Calculated properties

Si on Hf's site next to Si on Hf's site in HfO2 in Pca21 (charge -2, C1 symmetry, local vibrational mode: the 6th highest of 7) was studied in r²SCAN (remark: its lab check passed, but had no case like this; may lie within the host's longitudinal optical band), where its isotope shift of the harmonic wavenumber (³⁰Si in place of ²⁸Si at both of the defect's Si) equals -3.9 cm-1.
Within r²SCAN+rVV10, pyridine adsorbed on α-quartz SiO2(10-10) with 7.6 vicinal silanols per nm² (molecular adsorption, coverage 0.76 nm⁻²) (remark: this method missed its lab check) is found to have an adsorption energy (negative if bound) of -0.83 eV.